LAK on r2SCAN geometries run on amorphous indium-zinc oxide (1:1 In:Zn), Zn atom (bonded to 4 O; 3.54 Å from the defect) at an O vacancy holding one H (charge +1; as H on metal; the missing O was bonded to 2 In and 1 Zn; nearest metals In at 2.0 Å, Zn at 2.1 Å, In at 2.2 Å, In at 3.1 Å and Zn at 3.7 Å) (remark: such values missed their lab check; a learned potential made the glass) finished: quadrupole coupling C_Q of ⁶⁷Zn = 18.7 MHz
LAK on r2SCAN geometries run on In-Ga-Zn oxide (amorphous, 3:1:1 metal atomic ratio), O atom (bonded to 1 In and 2 Ga; 3.60 Å from the defect) at interstitial H (charge -1; as a hydroxyl; nearest metals In at 2.7 Å, In at 2.7 Å, In at 3.0 Å, In at 3.3 Å and In at 3.5 Å) (remark: such values missed their lab check; a learned potential made the glass; it may ionize in a larger cell; metals trap two of the electrons, and in HSE06 such forms are almost never as stable as charge +1) finished: quadrupole coupling C_Q of ¹⁷O = 4.25 MHz
GGA-PBEsol run on 4H-SiC [P63mc], Er on C's site, 4H polytype, quasi-cubic (k) C site, charge +2, 1 unpaired electron, Er relaxed off the site (remark: from a small supercell, whose images affect the defect strongly) finished: on-site force constant of Er (softest direction) = 8.6 eV/Å², on-site force constant of Er (intermediate direction) = 17.8 eV/Å², on-site force constant of Er (stiffest direction) = 37.5 eV/Å²
r2SCAN+rVV10 run on clean Si(111)-(2×2) adatom reconstruction, reaction PH3(g) → PH2* + H* (dissociative adsorption; PH2 goes to the Si rest atom and H to the Si adatom) at an adatom and the nearest rest atom (bare Si and bare Si), 1.54 nm² supercell (remark: this method missed its lab check on barriers; the path was followed in a higher electronic state) finished: transition-state energy (relative to the separated reactants) = -0.38 eV, reverse barrier = 1.64 eV